With MACE-MPA-0 (machine-learned potential), we obtain for tetragonal Hf-Co-Ni-Ga compound HfCo$_{2}$Ni$_{2}$Ga$_{3}$ (P$\bar{4}$m2) a formation energy of -0.39 eV/atom.

Calculations on hexagonal yttrium tin carbide Y$_{2}$SnC (P6$_{3}$/mmc) with SevenNet-l3i5 (machine-learned potential) yield a formation energy of -0.60 eV/atom.

Calculations on tetragonal vanadium ruthenium silicide V$_{5}$RuSi$_{2}$ (P$\bar{4}$m2) with PET-OMat-S (machine-learned potential) yield a formation energy of -0.54 eV/atom.

Calculations on hexagonal Hf-Pd-Sn compound Hf$_{3}$Pd$_{2}$Sn$_{3}$ (P$\bar{6}$2m) with TM (remark: doubtful: it includes the strain energy of another functional's geometry) yield a formation energy of -0.61 eV/atom.

Calculations on monoclinic Tl$_{2}$TaCl$_{2}$Br$_{4}$ (C2/m) with DFT (r2SCAN) yield a formation energy of -1.22 eV/atom.

Calculations on Hf2W2C3 (C2/m) with RPA@r²SCAN yield a formation energy of -0.58 eV/atom.

With PET-OMat-S (machine-learned potential), we obtain for orthorhombic Co-Pt compound Co$_{5}$Pt$_{6}$ (Immm) a formation energy of -0.01 eV/atom.

With hybrid DFT (HSE06), we obtain for Sc2CuInO5 (P3m1) (remark: doubtful: it includes the strain energy of another functional's geometry) a formation energy of -2.36 eV/atom.

Calculations on rhombohedral Ca-Pd-In-Sn compound CaPd$_{4}$In$_{2}$Sn (R$\bar{3}$m) with SOGGA yield a formation energy of -0.60 eV/atom.

With DFT (PBEsol), we obtain for rhombohedral Hf-Ni-Cu compound Hf$_{2}$Ni$_{3}$Cu$_{3}$ (R32) a formation energy of -0.35 eV/atom.

Calculations on Ti4CoAg (P4/mmm) with mBEEF yield a formation energy of -0.23 eV/atom.

With DFT (r2SCAN), we obtain for ScCoAlGa (Cmc21) a formation energy of -0.53 eV/atom.